The 11 O atoms (those within 4 Å of the defect) at interstitial H (charge -1; as H on metal; nearest metals Zn at 1.8 Å, In at 2.0 Å, In at 3.3 Å, In at 3.3 Å and In at 3.4 Å) in In-Zn-O in the amorphous phase (In:Zn at. ratio 5:1) was studied in DFT-r2SCAN (remark: not checked against measurements; a learned potential made the glass; usually not the lowest form at this charge; without the cell's charged background, about 0.2 eV higher per unit of positive charge), where its average initial-state O 1s core-level binding energy shift relative to the same atoms in the defect-free structure equals -0.18 eV. The 11 O atoms (those within 4 Å of the defect) at interstitial H (charge -1; as H on metal; nearest metals Zn at 1.6 Å, In at 1.9 Å, In at 2.3 Å, Zn at 3.0 Å and Zn at 3.5 Å) in amorphous phase of In-Ga-Zn-O with 3:1:1 cation stoichiometry was studied in DFT-r2SCAN (remark: not checked against measurements; a learned potential made the glass; usually not the lowest form at this charge; without the cell's charged background, about 0.2 eV higher per unit of positive charge), where its average initial-state O 1s core-level binding energy shift relative to the same atoms in the defect-free structure equals -0.15 eV. Within DFT-r2SCAN, the 12 O atoms (those within 4 Å of the defect) at an O vacancy (charge +2; the missing O was bonded to 3 In; nearest metals In at 2.0 Å, In at 2.3 Å, In at 2.4 Å, Ga at 3.1 Å and Ga at 3.4 Å) in amorphous phase of In-Ga-Zn-O with 3:2:1 cation stoichiometry (remark: not checked against measurements; a learned potential made the glass; without the cell's charged background, about 0.2 eV higher per unit of positive charge) is found to have an average initial-state O 1s core-level binding energy shift relative to the same atoms in the defect-free structure of 0.11 eV. The 11 O atoms (those within 4 Å of the defect) at an O vacancy (charge 0; the missing O was bonded to 3 Ga; nearest metals Ga at 1.5 Å, Ga at 1.6 Å, Ga at 2.1 Å, Ga at 3.3 Å and Ga at 3.4 Å) in amorphous In-Ga oxide (In:Ga = 1:5) was studied in DFT-r2SCAN (remark: not checked against measurements; a learned potential made the glass), where its average initial-state O 1s core-level binding energy shift relative to the same atoms in the defect-free structure equals -0.05 eV. Within DFT-r2SCAN, the 14 O atoms (those within 4 Å of the defect) at an O vacancy (charge +2; the missing O was bonded to 4 Zn; nearest metals Zn at 2.2 Å, Zn at 2.6 Å, Zn at 2.8 Å, Ga at 3.1 Å and Zn at 3.3 Å) in Ga-Zn-O in the amorphous phase (Ga:Zn at. ratio 1:2) (remark: not checked against measurements; a learned potential made the glass; includes a lasting rearrangement of the glass; without the cell's charged background, about 0.2 eV higher per unit of positive charge) is found to have an average initial-state O 1s core-level binding energy shift relative to the same atoms in the defect-free structure of 0.09 eV. The 10 non-hydroxyl O atoms (those within 4 Å of the defect) at interstitial H (charge -1; as a hydroxyl; nearest metals In at 2.5 Å, In at 2.5 Å, Zn at 2.5 Å, In at 2.8 Å and In at 3.0 Å) in amorphous phase of In-Ga-Zn-O with 4:1:1 cation stoichiometry was studied in DFT-r2SCAN (remark: not checked against measurements; a learned potential made the glass; metals trap two of the electrons, and in HSE06 such forms are almost never as stable as charge +1; includes a lasting rearrangement of the glass; without the cell's charged background, about 0.2 eV higher per unit of positive charge), where its average initial-state O 1s core-level binding energy shift relative to the same atoms in the defect-free structure equals 0.13 eV. Within DFT-r2SCAN, the 17 O atoms (those within 4 Å of the defect) at an O vacancy holding two H (charge 0; as two H on metals; the missing O was bonded to 1 In and 2 Zn; nearest metals Zn at 2.0 Å, In at 2.1 Å, Zn at 2.3 Å, In at 3.4 Å and In at 3.4 Å) in amorphous In-Zn oxide (In:Zn = 2:1) (remark: not checked against measurements; a learned potential made the glass) is found to have an average initial-state O 1s core-level binding energy shift relative to the same atoms in the defect-free structure of -0.11 eV. The 14 O atoms (those within 4 Å of the defect) at an O vacancy holding one H (charge -1; as H on metal; the missing O was bonded to 3 In and 1 Ga; nearest metals Ga at 1.8 Å, In at 2.2 Å, In at 2.4 Å, In at 2.5 Å and Ga at 3.4 Å) in amorphous In-Ga-Zn oxide (In:Ga:Zn = 2:1:2) was studied in DFT-r2SCAN (remark: not checked against measurements; a learned potential made the glass; it may ionize in a larger cell; metals trap two of the electrons, and in HSE06 such forms are almost never as stable as charge +1; without the cell's charged background, about 0.2 eV higher per unit of positive charge), where its average initial-state O 1s core-level binding energy shift relative to the same atoms in the defect-free structure equals -0.09 eV. Within DFT-r2SCAN, the 17 O atoms (those within 4 Å of the defect) at an O vacancy holding one H (charge -1; as H on metal; the missing O was bonded to 2 In and 2 Ga; nearest metals In at 1.8 Å, Ga at 2.0 Å, In at 2.1 Å, Ga at 2.5 Å and Ga at 3.7 Å) in In-Ga-O in the amorphous phase (In:Ga at. ratio 1:2) (remark: not checked against measurements; a learned potential made the glass; metals trap two of the electrons, and in HSE06 such forms are almost never as stable as charge +1; without the cell's charged background, about 0.2 eV higher per unit of positive charge) is found to have an average initial-state O 1s core-level binding energy shift relative to the same atoms in the defect-free structure of -0.10 eV. The 11 O atoms (those within 4 Å of the defect) at an O vacancy (charge 0; the missing O was bonded to 2 In and 1 Ga; nearest metals Ga at 1.6 Å, In at 2.0 Å, In at 2.3 Å, In at 3.6 Å and In at 3.7 Å) in In-Ga-O in the amorphous phase (In:Ga at. ratio 1:1) was studied in DFT-r2SCAN (remark: not checked against measurements; a learned potential made the glass), where its average initial-state O 1s core-level binding energy shift relative to the same atoms in the defect-free structure equals 0.05 eV. Within DFT-r2SCAN, the 13 non-hydroxyl O atoms (those within 4 Å of the defect) at interstitial H (charge +1; as a hydroxyl; nearest metals Ga at 2.4 Å, Ga at 2.4 Å, Ga at 2.5 Å, Ga at 2.5 Å and Ga at 2.6 Å) in Ga2O3 in the amorphous phase (remark: not checked against measurements; a learned potential made the glass; without the cell's charged background, about 0.2 eV higher per unit of positive charge) is found to have an average initial-state O 1s core-level binding energy shift relative to the same atoms in the defect-free structure of 0.26 eV.